| crystal | space group | case | functional | remark | result |
|---|---|---|---|---|---|
| SrZrP2 | R-3m | temperature: 300, mass of: Zr, mass: 178.5 | Boltzmann equation in r²SCAN, with Zr's mass set to 178.5 | without scattering by electrons; metallic, and in good metals electrons carry most of the heat; the lattice part leaves out scattering by electrons, so may be too high | orientation-averaged phonon thermal conductivity at 300 K from the Boltzmann transport equation using r²SCAN and a modified mass for one element 6.44 W/(m K); largest principal value of the r2SCAN BTE lattice thermal conductivity tensor at 300 K with the mass of one element artificially altered 7.04 W/(m K); lattice thermal conductivity along the least conductive direction at 300 K (BTE, r2SCAN, one element's atomic mass modified) 5.24 W/(m K); r2SCAN-BTE phonon thermal conductivity anisotropy factor (highest/lowest direction) at 300 K after changing the atomic mass of one element 1.34; isotopically pure average lattice thermal conductivity at 300 K (r2SCAN, BTE, one element's mass changed) 6.75 W/(m K); a-axis lattice thermal conductivity κ_lat at 300 K with mass substitution on one element (r2SCAN, phonon BTE) 7.04 W/(m K) |
| Cu₂SSiTe₂ | Cmc2₁ | temperature: 300, mass of: S, mass: 79.0 | Boltzmann equation in r²SCAN, with S's mass set to 79 | - | orientation-averaged phonon thermal conductivity at 300 K from the Boltzmann transport equation using r²SCAN and a modified mass for one element 4.40 W/(m K); largest principal value of the r2SCAN BTE lattice thermal conductivity tensor at 300 K with the mass of one element artificially altered 4.59 W/(m K); lattice thermal conductivity along the least conductive direction at 300 K (BTE, r2SCAN, one element's atomic mass modified) 4.23 W/(m K); r2SCAN-BTE phonon thermal conductivity anisotropy factor (highest/lowest direction) at 300 K after changing the atomic mass of one element 1.09; isotopically pure average lattice thermal conductivity at 300 K (r2SCAN, BTE, one element's mass changed) 4.46 W/(m K); mean relative phonon linewidth at 300 K (BTE, r2SCAN, one element's mass changed) 1.86 % |
| O₁₆Sr₂Zr₇ | R-3 | temperature: 300, mass of: Zr, mass: 178.5 | Boltzmann equation in r²SCAN, with Zr's mass set to 178.5 | - | orientation-averaged phonon thermal conductivity at 300 K from the Boltzmann transport equation using r²SCAN and a modified mass for one element 5.68 W/(m K); largest principal value of the r2SCAN BTE lattice thermal conductivity tensor at 300 K with the mass of one element artificially altered 6.27 W/(m K); lattice thermal conductivity along the least conductive direction at 300 K (BTE, r2SCAN, one element's atomic mass modified) 5.39 W/(m K); r2SCAN-BTE phonon thermal conductivity anisotropy factor (highest/lowest direction) at 300 K after changing the atomic mass of one element 1.16; isotopically pure average lattice thermal conductivity at 300 K (r2SCAN, BTE, one element's mass changed) 5.73 W/(m K); mean relative phonon linewidth at 300 K (BTE, r2SCAN, one element's mass changed) 2.35 % |
| As₃OSr₃Ta | Pnma | temperature: 300, mass of: Ta, mass: 30.0 | Boltzmann equation in r²SCAN, with Ta's mass set to 30 | - | orientation-averaged phonon thermal conductivity at 300 K from the Boltzmann transport equation using r²SCAN and a modified mass for one element 3.65 W/(m K); largest principal value of the r2SCAN BTE lattice thermal conductivity tensor at 300 K with the mass of one element artificially altered 5.33 W/(m K); lattice thermal conductivity along the least conductive direction at 300 K (BTE, r2SCAN, one element's atomic mass modified) 2.05 W/(m K); r2SCAN-BTE phonon thermal conductivity anisotropy factor (highest/lowest direction) at 300 K after changing the atomic mass of one element 2.60; isotopically pure average lattice thermal conductivity at 300 K (r2SCAN, BTE, one element's mass changed) 3.69 W/(m K); mean relative phonon linewidth at 300 K (BTE, r2SCAN, one element's mass changed) 1.08 % |
| Cu₂O₃Si | Cmc2₁ | temperature: 300, mass of: Si, mass: 72.6 | Boltzmann equation in r²SCAN, with Si's mass set to 72.6 | - | orientation-averaged phonon thermal conductivity at 300 K from the Boltzmann transport equation using r²SCAN and a modified mass for one element 3.47 W/(m K); largest principal value of the r2SCAN BTE lattice thermal conductivity tensor at 300 K with the mass of one element artificially altered 4.72 W/(m K); lattice thermal conductivity along the least conductive direction at 300 K (BTE, r2SCAN, one element's atomic mass modified) 2.69 W/(m K); r2SCAN-BTE phonon thermal conductivity anisotropy factor (highest/lowest direction) at 300 K after changing the atomic mass of one element 1.76; isotopically pure average lattice thermal conductivity at 300 K (r2SCAN, BTE, one element's mass changed) 3.48 W/(m K); mean relative phonon linewidth at 300 K (BTE, r2SCAN, one element's mass changed) 2.84 % |
| Cu2BeSiTe4 | I-42m | temperature: 300, mass of: Be, mass: 112.4 | Boltzmann equation in r²SCAN+rVV10, with Be's mass set to 112.4 | - | orientation-averaged phonon thermal conductivity at 300 K from the Boltzmann transport equation using r²SCAN and a modified mass for one element 10.02 W/(m K); largest principal value of the r2SCAN BTE lattice thermal conductivity tensor at 300 K with the mass of one element artificially altered 10.50 W/(m K); lattice thermal conductivity along the least conductive direction at 300 K (BTE, r2SCAN, one element's atomic mass modified) 9.06 W/(m K); r2SCAN-BTE phonon thermal conductivity anisotropy factor (highest/lowest direction) at 300 K after changing the atomic mass of one element 1.16; isotopically pure average lattice thermal conductivity at 300 K (r2SCAN, BTE, one element's mass changed) 10.25 W/(m K); mean relative phonon linewidth at 300 K (BTE, r2SCAN, one element's mass changed) 0.92 % |
| Cd₂O₆SbSc | P2₁/c | temperature: 300, mass of: Cd, mass: 40.1 | Boltzmann equation in r²SCAN, with Cd's mass set to 40.1 | - | orientation-averaged phonon thermal conductivity at 300 K from the Boltzmann transport equation using r²SCAN and a modified mass for one element 4.84 W/(m K); largest principal value of the r2SCAN BTE lattice thermal conductivity tensor at 300 K with the mass of one element artificially altered 5.25 W/(m K); lattice thermal conductivity along the least conductive direction at 300 K (BTE, r2SCAN, one element's atomic mass modified) 4.26 W/(m K); r2SCAN-BTE phonon thermal conductivity anisotropy factor (highest/lowest direction) at 300 K after changing the atomic mass of one element 1.23; isotopically pure average lattice thermal conductivity at 300 K (r2SCAN, BTE, one element's mass changed) 4.85 W/(m K); mean relative phonon linewidth at 300 K (BTE, r2SCAN, one element's mass changed) 2.57 % |
| GaH₅Sr | Pnma | temperature: 300, mass of: H, mass: 16.0 | Boltzmann equation in r²SCAN, with H's mass set to 16 | - | orientation-averaged phonon thermal conductivity at 300 K from the Boltzmann transport equation using r²SCAN and a modified mass for one element 0.79 W/(m K); largest principal value of the r2SCAN BTE lattice thermal conductivity tensor at 300 K with the mass of one element artificially altered 0.96 W/(m K); lattice thermal conductivity along the least conductive direction at 300 K (BTE, r2SCAN, one element's atomic mass modified) 0.70 W/(m K); r2SCAN-BTE phonon thermal conductivity anisotropy factor (highest/lowest direction) at 300 K after changing the atomic mass of one element 1.38; isotopically pure average lattice thermal conductivity at 300 K (r2SCAN, BTE, one element's mass changed) 0.79 W/(m K); mean relative phonon linewidth at 300 K (BTE, r2SCAN, one element's mass changed) 6.60 % |
| ordered MgTe₀.₇₅S₀.₂₅ | P-4m2 | temperature: 300, mass of: S, mass: 79.0 | Boltzmann equation in r²SCAN+rVV10, with S's mass set to 79 | - | orientation-averaged phonon thermal conductivity at 300 K from the Boltzmann transport equation using r²SCAN and a modified mass for one element 8.75 W/(m K); largest principal value of the r2SCAN BTE lattice thermal conductivity tensor at 300 K with the mass of one element artificially altered 9.61 W/(m K); lattice thermal conductivity along the least conductive direction at 300 K (BTE, r2SCAN, one element's atomic mass modified) 7.05 W/(m K); r2SCAN-BTE phonon thermal conductivity anisotropy factor (highest/lowest direction) at 300 K after changing the atomic mass of one element 1.36; isotopically pure average lattice thermal conductivity at 300 K (r2SCAN, BTE, one element's mass changed) 9.09 W/(m K); mean relative phonon linewidth at 300 K (BTE, r2SCAN, one element's mass changed) 0.87 % |
| CaMg14ZnO16 | I4/mmm | temperature: 300, grain: 20, mass of: Ca, mass: 87.6 | Boltzmann equation in r²SCAN, with Ca's mass set to 87.6 | - | orientation-averaged phonon thermal conductivity at 300 K from the Boltzmann transport equation using r²SCAN and a modified mass for one element 16.25 W/(m K); largest principal value of the r2SCAN BTE lattice thermal conductivity tensor at 300 K with the mass of one element artificially altered 16.50 W/(m K); lattice thermal conductivity along the least conductive direction at 300 K (BTE, r2SCAN, one element's atomic mass modified) 16.12 W/(m K); r2SCAN-BTE phonon thermal conductivity anisotropy factor (highest/lowest direction) at 300 K after changing the atomic mass of one element 1.02; isotopically pure average lattice thermal conductivity at 300 K (r2SCAN, BTE, one element's mass changed) 16.72 W/(m K); mean relative phonon linewidth at 300 K (BTE, r2SCAN, one element's mass changed) 1.08 % |
| orthorhombic barium indate | - | temperature: 300, mass of: O, mass: 64.0 | Boltzmann equation in r²SCAN, with O's mass set to 64 | - | orientation-averaged phonon thermal conductivity at 300 K from the Boltzmann transport equation using r²SCAN and a modified mass for one element 2.06 W/(m K); largest principal value of the r2SCAN BTE lattice thermal conductivity tensor at 300 K with the mass of one element artificially altered 2.14 W/(m K); lattice thermal conductivity along the least conductive direction at 300 K (BTE, r2SCAN, one element's atomic mass modified) 1.94 W/(m K); r2SCAN-BTE phonon thermal conductivity anisotropy factor (highest/lowest direction) at 300 K after changing the atomic mass of one element 1.10; isotopically pure average lattice thermal conductivity at 300 K (r2SCAN, BTE, one element's mass changed) 2.06 W/(m K); mean relative phonon linewidth at 300 K (BTE, r2SCAN, one element's mass changed) 2.51 % |
| Be₂Te₃Zn | Imm2 | temperature: 300, mass of: Be, mass: 36.0 | Boltzmann equation in r²SCAN, with Be's mass set to 36 | - | orientation-averaged phonon thermal conductivity at 300 K from the Boltzmann transport equation using r²SCAN and a modified mass for one element 19.60 W/(m K); largest principal value of the r2SCAN BTE lattice thermal conductivity tensor at 300 K with the mass of one element artificially altered 21.53 W/(m K); lattice thermal conductivity along the least conductive direction at 300 K (BTE, r2SCAN, one element's atomic mass modified) 18.18 W/(m K); r2SCAN-BTE phonon thermal conductivity anisotropy factor (highest/lowest direction) at 300 K after changing the atomic mass of one element 1.18; isotopically pure average lattice thermal conductivity at 300 K (r2SCAN, BTE, one element's mass changed) 20.90 W/(m K); mean relative phonon linewidth at 300 K (BTE, r2SCAN, one element's mass changed) 0.58 % |
| As₃Ge₃Rb | Pnma | temperature: 300, mass of: Rb, mass: 39.1 | Boltzmann equation in r²SCAN+rVV10, with Rb's mass set to 39.1 | - | orientation-averaged phonon thermal conductivity at 300 K from the Boltzmann transport equation using r²SCAN and a modified mass for one element 2.78 W/(m K); largest principal value of the r2SCAN BTE lattice thermal conductivity tensor at 300 K with the mass of one element artificially altered 6.43 W/(m K); lattice thermal conductivity along the least conductive direction at 300 K (BTE, r2SCAN, one element's atomic mass modified) 0.49 W/(m K); r2SCAN-BTE phonon thermal conductivity anisotropy factor (highest/lowest direction) at 300 K after changing the atomic mass of one element 13.03; isotopically pure average lattice thermal conductivity at 300 K (r2SCAN, BTE, one element's mass changed) 2.88 W/(m K); mean relative phonon linewidth at 300 K (BTE, r2SCAN, one element's mass changed) 1.05 % |
| Gd₄NaS₅ | I4/m | temperature: 300, mass of: S, mass: 128.0 | Boltzmann equation in r²SCAN, with S's mass set to 128 | without scattering by electrons or spins; metallic, and in good metals electrons carry most of the heat; the lattice part leaves out scattering by electrons, so may be too high | orientation-averaged phonon thermal conductivity at 300 K from the Boltzmann transport equation using r²SCAN and a modified mass for one element 13.67 W/(m K); largest principal value of the r2SCAN BTE lattice thermal conductivity tensor at 300 K with the mass of one element artificially altered 17.43 W/(m K); lattice thermal conductivity along the least conductive direction at 300 K (BTE, r2SCAN, one element's atomic mass modified) 11.79 W/(m K); r2SCAN-BTE phonon thermal conductivity anisotropy factor (highest/lowest direction) at 300 K after changing the atomic mass of one element 1.48; isotopically pure average lattice thermal conductivity at 300 K (r2SCAN, BTE, one element's mass changed) 14.03 W/(m K); a-axis lattice thermal conductivity κ_lat at 300 K with mass substitution on one element (r2SCAN, phonon BTE) 11.79 W/(m K) |
| Ge8Se7S | P-1 | temperature: 300, mass of: S, mass: 79.0 | Boltzmann equation in r²SCAN+rVV10, with S's mass set to 79 | - | orientation-averaged phonon thermal conductivity at 300 K from the Boltzmann transport equation using r²SCAN and a modified mass for one element 4.17 W/(m K); largest principal value of the r2SCAN BTE lattice thermal conductivity tensor at 300 K with the mass of one element artificially altered 7.74 W/(m K); lattice thermal conductivity along the least conductive direction at 300 K (BTE, r2SCAN, one element's atomic mass modified) 1.49 W/(m K); r2SCAN-BTE phonon thermal conductivity anisotropy factor (highest/lowest direction) at 300 K after changing the atomic mass of one element 5.19; isotopically pure average lattice thermal conductivity at 300 K (r2SCAN, BTE, one element's mass changed) 4.35 W/(m K); mean relative phonon linewidth at 300 K (BTE, r2SCAN, one element's mass changed) 0.90 % |
| Ba₂O₆SrTe | R-3 | temperature: 300, mass of: O, mass: 4.0 | Boltzmann equation in r²SCAN, with O's mass set to 4 | - | orientation-averaged phonon thermal conductivity at 300 K from the Boltzmann transport equation using r²SCAN and a modified mass for one element 1.25 W/(m K); largest principal value of the r2SCAN BTE lattice thermal conductivity tensor at 300 K with the mass of one element artificially altered 1.39 W/(m K); lattice thermal conductivity along the least conductive direction at 300 K (BTE, r2SCAN, one element's atomic mass modified) 1.19 W/(m K); r2SCAN-BTE phonon thermal conductivity anisotropy factor (highest/lowest direction) at 300 K after changing the atomic mass of one element 1.17; isotopically pure average lattice thermal conductivity at 300 K (r2SCAN, BTE, one element's mass changed) 1.26 W/(m K); mean relative phonon linewidth at 300 K (BTE, r2SCAN, one element's mass changed) 7.45 % |
| AgLiO | I4/mmm | temperature: 300, mass of: Ag, mass: 27.0 | Boltzmann equation in r²SCAN, with Ag's mass set to 27 | - | orientation-averaged phonon thermal conductivity at 300 K from the Boltzmann transport equation using r²SCAN and a modified mass for one element 6.51 W/(m K); largest principal value of the r2SCAN BTE lattice thermal conductivity tensor at 300 K with the mass of one element artificially altered 6.63 W/(m K); lattice thermal conductivity along the least conductive direction at 300 K (BTE, r2SCAN, one element's atomic mass modified) 6.46 W/(m K); r2SCAN-BTE phonon thermal conductivity anisotropy factor (highest/lowest direction) at 300 K after changing the atomic mass of one element 1.03; isotopically pure average lattice thermal conductivity at 300 K (r2SCAN, BTE, one element's mass changed) 6.55 W/(m K); mean relative phonon linewidth at 300 K (BTE, r2SCAN, one element's mass changed) 3.21 % |
| Ba₂O₅Y₂ | Pbam | temperature: 300, mass of: Ba, mass: 300.0 | Boltzmann equation in r²SCAN, with Ba's mass set to 300 | - | orientation-averaged phonon thermal conductivity at 300 K from the Boltzmann transport equation using r²SCAN and a modified mass for one element 2.54 W/(m K); largest principal value of the r2SCAN BTE lattice thermal conductivity tensor at 300 K with the mass of one element artificially altered 2.72 W/(m K); lattice thermal conductivity along the least conductive direction at 300 K (BTE, r2SCAN, one element's atomic mass modified) 2.23 W/(m K); r2SCAN-BTE phonon thermal conductivity anisotropy factor (highest/lowest direction) at 300 K after changing the atomic mass of one element 1.22; isotopically pure average lattice thermal conductivity at 300 K (r2SCAN, BTE, one element's mass changed) 2.54 W/(m K); mean relative phonon linewidth at 300 K (BTE, r2SCAN, one element's mass changed) 4.02 % |
| GeP₄SnZn₂ | I-4 | temperature: 300, mass of: Ge, mass: 28.1 | Boltzmann equation in r²SCAN, with Ge's mass set to 28.1 | - | orientation-averaged phonon thermal conductivity at 300 K from the Boltzmann transport equation using r²SCAN and a modified mass for one element 30.84 W/(m K); largest principal value of the r2SCAN BTE lattice thermal conductivity tensor at 300 K with the mass of one element artificially altered 31.68 W/(m K); lattice thermal conductivity along the least conductive direction at 300 K (BTE, r2SCAN, one element's atomic mass modified) 29.16 W/(m K); r2SCAN-BTE phonon thermal conductivity anisotropy factor (highest/lowest direction) at 300 K after changing the atomic mass of one element 1.09; isotopically pure average lattice thermal conductivity at 300 K (r2SCAN, BTE, one element's mass changed) 33.12 W/(m K); mean relative phonon linewidth at 300 K (BTE, r2SCAN, one element's mass changed) 0.88 % |
| Na₃O₆SbZn₂ | C2/m | temperature: 300, mass of: Na, mass: 6.9 | Boltzmann equation in r²SCAN, with Na's mass set to 6.9 | - | orientation-averaged phonon thermal conductivity at 300 K from the Boltzmann transport equation using r²SCAN and a modified mass for one element 5.57 W/(m K); largest principal value of the r2SCAN BTE lattice thermal conductivity tensor at 300 K with the mass of one element artificially altered 6.24 W/(m K); lattice thermal conductivity along the least conductive direction at 300 K (BTE, r2SCAN, one element's atomic mass modified) 4.49 W/(m K); r2SCAN-BTE phonon thermal conductivity anisotropy factor (highest/lowest direction) at 300 K after changing the atomic mass of one element 1.39; isotopically pure average lattice thermal conductivity at 300 K (r2SCAN, BTE, one element's mass changed) 5.62 W/(m K); mean relative phonon linewidth at 300 K (BTE, r2SCAN, one element's mass changed) 3.16 % |
| SSe₂Y₂ | Immm | temperature: 300, mass of: S, mass: 127.6 | Boltzmann equation in r²SCAN, with S's mass set to 127.6 | - | orientation-averaged phonon thermal conductivity at 300 K from the Boltzmann transport equation using r²SCAN and a modified mass for one element 6.89 W/(m K); largest principal value of the r2SCAN BTE lattice thermal conductivity tensor at 300 K with the mass of one element artificially altered 9.15 W/(m K); lattice thermal conductivity along the least conductive direction at 300 K (BTE, r2SCAN, one element's atomic mass modified) 3.92 W/(m K); r2SCAN-BTE phonon thermal conductivity anisotropy factor (highest/lowest direction) at 300 K after changing the atomic mass of one element 2.34; isotopically pure average lattice thermal conductivity at 300 K (r2SCAN, BTE, one element's mass changed) 7.00 W/(m K); mean relative phonon linewidth at 300 K (BTE, r2SCAN, one element's mass changed) 1.15 % |
| Cd₂MgTe₃ | Imm2 | temperature: 300, mass of: Cd, mass: 200.6 | Boltzmann equation in r²SCAN, with Cd's mass set to 200.6 | - | orientation-averaged phonon thermal conductivity at 300 K from the Boltzmann transport equation using r²SCAN and a modified mass for one element 3.51 W/(m K); largest principal value of the r2SCAN BTE lattice thermal conductivity tensor at 300 K with the mass of one element artificially altered 3.87 W/(m K); lattice thermal conductivity along the least conductive direction at 300 K (BTE, r2SCAN, one element's atomic mass modified) 3.12 W/(m K); r2SCAN-BTE phonon thermal conductivity anisotropy factor (highest/lowest direction) at 300 K after changing the atomic mass of one element 1.24; isotopically pure average lattice thermal conductivity at 300 K (r2SCAN, BTE, one element's mass changed) 3.56 W/(m K); mean relative phonon linewidth at 300 K (BTE, r2SCAN, one element's mass changed) 2.01 % |
| chalcopyrite As₂BeSn | I-42d | temperature: 300, mass of: Be, mass: 70.0 | Boltzmann equation in r²SCAN+rVV10, with Be's mass set to 70 | - | orientation-averaged phonon thermal conductivity at 300 K from the Boltzmann transport equation using r²SCAN and a modified mass for one element 20.81 W/(m K); largest principal value of the r2SCAN BTE lattice thermal conductivity tensor at 300 K with the mass of one element artificially altered 21.34 W/(m K); lattice thermal conductivity along the least conductive direction at 300 K (BTE, r2SCAN, one element's atomic mass modified) 19.76 W/(m K); r2SCAN-BTE phonon thermal conductivity anisotropy factor (highest/lowest direction) at 300 K after changing the atomic mass of one element 1.08; isotopically pure average lattice thermal conductivity at 300 K (r2SCAN, BTE, one element's mass changed) 21.27 W/(m K); mean relative phonon linewidth at 300 K (BTE, r2SCAN, one element's mass changed) 0.52 % |
| ordered MgSe₀.₅S₀.₅ | Pna2₁ | temperature: 300, mass of: S, mass: 79.0 | Boltzmann equation in r²SCAN, with S's mass set to 79 | - | orientation-averaged phonon thermal conductivity at 300 K from the Boltzmann transport equation using r²SCAN and a modified mass for one element 19.90 W/(m K); largest principal value of the r2SCAN BTE lattice thermal conductivity tensor at 300 K with the mass of one element artificially altered 21.89 W/(m K); lattice thermal conductivity along the least conductive direction at 300 K (BTE, r2SCAN, one element's atomic mass modified) 18.84 W/(m K); r2SCAN-BTE phonon thermal conductivity anisotropy factor (highest/lowest direction) at 300 K after changing the atomic mass of one element 1.16; isotopically pure average lattice thermal conductivity at 300 K (r2SCAN, BTE, one element's mass changed) 21.31 W/(m K); mean relative phonon linewidth at 300 K (BTE, r2SCAN, one element's mass changed) 0.74 % |
| ilmenite CdTiO3 | R-3 | temperature: 300, mass of: Cd, mass: 65.4 | Boltzmann equation in r²SCAN+rVV10, with Cd's mass set to 65.4 | - | orientation-averaged phonon thermal conductivity at 300 K from the Boltzmann transport equation using r²SCAN and a modified mass for one element 7.71 W/(m K); largest principal value of the r2SCAN BTE lattice thermal conductivity tensor at 300 K with the mass of one element artificially altered 8.28 W/(m K); lattice thermal conductivity along the least conductive direction at 300 K (BTE, r2SCAN, one element's atomic mass modified) 6.59 W/(m K); r2SCAN-BTE phonon thermal conductivity anisotropy factor (highest/lowest direction) at 300 K after changing the atomic mass of one element 1.26; isotopically pure average lattice thermal conductivity at 300 K (r2SCAN, BTE, one element's mass changed) 7.76 W/(m K); mean relative phonon linewidth at 300 K (BTE, r2SCAN, one element's mass changed) 2.65 % |
| CuInSSe | I2₁2₁2₁ | temperature: 300, mass of: In, mass: 27.0 | Boltzmann equation in r²SCAN, with In's mass set to 27 | - | orientation-averaged phonon thermal conductivity at 300 K from the Boltzmann transport equation using r²SCAN and a modified mass for one element 4.42 W/(m K); largest principal value of the r2SCAN BTE lattice thermal conductivity tensor at 300 K with the mass of one element artificially altered 4.58 W/(m K); lattice thermal conductivity along the least conductive direction at 300 K (BTE, r2SCAN, one element's atomic mass modified) 4.34 W/(m K); r2SCAN-BTE phonon thermal conductivity anisotropy factor (highest/lowest direction) at 300 K after changing the atomic mass of one element 1.06; isotopically pure average lattice thermal conductivity at 300 K (r2SCAN, BTE, one element's mass changed) 4.45 W/(m K); mean relative phonon linewidth at 300 K (BTE, r2SCAN, one element's mass changed) 2.80 % |
| CdP₄Si₂Zn | I-4 | temperature: 300, grain: 20, mass of: Si, mass: 89.0 | Boltzmann equation in r²SCAN, with Si's mass set to 89 | - | orientation-averaged phonon thermal conductivity at 300 K from the Boltzmann transport equation using r²SCAN and a modified mass for one element 22.63 W/(m K); largest principal value of the r2SCAN BTE lattice thermal conductivity tensor at 300 K with the mass of one element artificially altered 23.04 W/(m K); lattice thermal conductivity along the least conductive direction at 300 K (BTE, r2SCAN, one element's atomic mass modified) 22.42 W/(m K); r2SCAN-BTE phonon thermal conductivity anisotropy factor (highest/lowest direction) at 300 K after changing the atomic mass of one element 1.03; isotopically pure average lattice thermal conductivity at 300 K (r2SCAN, BTE, one element's mass changed) 23.75 W/(m K); mean relative phonon linewidth at 300 K (BTE, r2SCAN, one element's mass changed) 0.72 % |
| ClGd₂Ni₂ | P-6m2 | temperature: 300, mass of: Ni, mass: 1.0 | Boltzmann equation in r²SCAN+rVV10, with Ni's mass set to 1 | without scattering by electrons or spins; metallic, and in good metals electrons carry most of the heat; the lattice part leaves out scattering by electrons, so may be too high | orientation-averaged phonon thermal conductivity at 300 K from the Boltzmann transport equation using r²SCAN and a modified mass for one element 2.07 W/(m K); largest principal value of the r2SCAN BTE lattice thermal conductivity tensor at 300 K with the mass of one element artificially altered 2.67 W/(m K); lattice thermal conductivity along the least conductive direction at 300 K (BTE, r2SCAN, one element's atomic mass modified) 0.86 W/(m K); r2SCAN-BTE phonon thermal conductivity anisotropy factor (highest/lowest direction) at 300 K after changing the atomic mass of one element 3.10; isotopically pure average lattice thermal conductivity at 300 K (r2SCAN, BTE, one element's mass changed) 2.10 W/(m K); a-axis lattice thermal conductivity κ_lat at 300 K with mass substitution on one element (r2SCAN, phonon BTE) 2.67 W/(m K) |
| HgMgSe₄Zn₂ | I-42m | temperature: 300, mass of: Hg, mass: 65.4 | Boltzmann equation in r²SCAN, with Hg's mass set to 65.4 | - | orientation-averaged phonon thermal conductivity at 300 K from the Boltzmann transport equation using r²SCAN and a modified mass for one element 4.21 W/(m K); largest principal value of the r2SCAN BTE lattice thermal conductivity tensor at 300 K with the mass of one element artificially altered 4.53 W/(m K); lattice thermal conductivity along the least conductive direction at 300 K (BTE, r2SCAN, one element's atomic mass modified) 3.56 W/(m K); r2SCAN-BTE phonon thermal conductivity anisotropy factor (highest/lowest direction) at 300 K after changing the atomic mass of one element 1.27; isotopically pure average lattice thermal conductivity at 300 K (r2SCAN, BTE, one element's mass changed) 4.30 W/(m K); mean relative phonon linewidth at 300 K (BTE, r2SCAN, one element's mass changed) 1.60 % |
| AlCd₂CuTe₄ | I-42m | temperature: 300, grain: 50, mass of: Cd, mass: 200.6 | Boltzmann equation in r²SCAN+rVV10, with Cd's mass set to 200.6 | - | orientation-averaged phonon thermal conductivity at 300 K from the Boltzmann transport equation using r²SCAN and a modified mass for one element 3.65 W/(m K); largest principal value of the r2SCAN BTE lattice thermal conductivity tensor at 300 K with the mass of one element artificially altered 3.99 W/(m K); lattice thermal conductivity along the least conductive direction at 300 K (BTE, r2SCAN, one element's atomic mass modified) 2.97 W/(m K); r2SCAN-BTE phonon thermal conductivity anisotropy factor (highest/lowest direction) at 300 K after changing the atomic mass of one element 1.34; isotopically pure average lattice thermal conductivity at 300 K (r2SCAN, BTE, one element's mass changed) 3.70 W/(m K); mean relative phonon linewidth at 300 K (BTE, r2SCAN, one element's mass changed) 2.11 % |
| Mn5CrO8 | C2/m | temperature: 300, mass of: O, mass: 55.0 | Boltzmann equation in r²SCAN, with O's mass set to 55 | without scattering by spins | orientation-averaged phonon thermal conductivity at 300 K from the Boltzmann transport equation using r²SCAN and a modified mass for one element 8.60 W/(m K); largest principal value of the r2SCAN BTE lattice thermal conductivity tensor at 300 K with the mass of one element artificially altered 9.67 W/(m K); lattice thermal conductivity along the least conductive direction at 300 K (BTE, r2SCAN, one element's atomic mass modified) 7.38 W/(m K); r2SCAN-BTE phonon thermal conductivity anisotropy factor (highest/lowest direction) at 300 K after changing the atomic mass of one element 1.31; isotopically pure average lattice thermal conductivity at 300 K (r2SCAN, BTE, one element's mass changed) 8.61 W/(m K); a-axis lattice thermal conductivity κ_lat at 300 K with mass substitution on one element (r2SCAN, phonon BTE) 8.56 W/(m K) |
| Cd₂HgS₃ | Cc | temperature: 300, mass of: Hg, mass: 112.4 | Boltzmann equation in r²SCAN+rVV10, with Hg's mass set to 112.4 | - | orientation-averaged phonon thermal conductivity at 300 K from the Boltzmann transport equation using r²SCAN and a modified mass for one element 1.50 W/(m K); largest principal value of the r2SCAN BTE lattice thermal conductivity tensor at 300 K with the mass of one element artificially altered 1.59 W/(m K); lattice thermal conductivity along the least conductive direction at 300 K (BTE, r2SCAN, one element's atomic mass modified) 1.36 W/(m K); r2SCAN-BTE phonon thermal conductivity anisotropy factor (highest/lowest direction) at 300 K after changing the atomic mass of one element 1.17; isotopically pure average lattice thermal conductivity at 300 K (r2SCAN, BTE, one element's mass changed) 1.51 W/(m K); mean relative phonon linewidth at 300 K (BTE, r2SCAN, one element's mass changed) 3.30 % |